- baddeleyite-type hafnium oxide, H_i-Si_Hf, charge 0, spin 1/2, about C1 symmetry, nucleus: O with 3 Hf at 2.10 to 2.18 Å, 2.55 Å from the atom with the most spin: hybrid DFT (HSE06) (remark: this charge is never the stable one) ¹⁷O A-tensor eigenvalue of smallest magnitude -19.0 MHz, principal component of A(¹⁷O) with the second-largest magnitude -19.1 MHz, oxygen-17 hyperfine interaction tensor eigenvalue farthest from zero -34.3 MHz, core spin-polarisation contribution to A_iso(¹⁷O) 3.67 MHz
- alpha-quartz silica, P_Si-Ga_Si, charge -1, spin 1/2, about C1 symmetry, nucleus: O with 1 Si at 1.61 Å and 1 P at 1.70 Å, 1.7 Å from the atom with the most spin: hybrid DFT (HSE06) (remark: this charge is never the stable one) ¹⁷O A-tensor eigenvalue of smallest magnitude -128 MHz, principal component of A(¹⁷O) with the second-largest magnitude -130 MHz, oxygen-17 hyperfine interaction tensor eigenvalue farthest from zero -212 MHz, core spin-polarisation contribution to A_iso(¹⁷O) 20.4 MHz
- corundum (alumina), V_Al-C_Al, charge -1, spin 1/2, about C1 symmetry, nucleus: O with 3 Al at 1.77 to 1.86 Å, 3.14 Å from the atom with the most spin: hybrid DFT (HSE06) ¹⁷O A-tensor eigenvalue of smallest magnitude -0.23 MHz, principal component of A(¹⁷O) with the second-largest magnitude -0.27 MHz, oxygen-17 hyperfine interaction tensor eigenvalue farthest from zero -10.4 MHz, core spin-polarisation contribution to A_iso(¹⁷O) 2.62 MHz
- monoclinic gallium oxide, P_O, charge 0, spin 1/2, on the O site with 3 Ga at a mean 1.91 Å, about Cs symmetry, nucleus: O with 3 Ga at 1.85 to 1.95 Å, 2.83 Å from the atom with the most spin, mean of 2 alike: hybrid DFT (HSE06) (remark: this charge is never the stable one) ¹⁷O A-tensor eigenvalue of smallest magnitude -25.8 MHz, principal component of A(¹⁷O) with the second-largest magnitude -26.4 MHz, oxygen-17 hyperfine interaction tensor eigenvalue farthest from zero -52.1 MHz, core spin-polarisation contribution to A_iso(¹⁷O) 6.65 MHz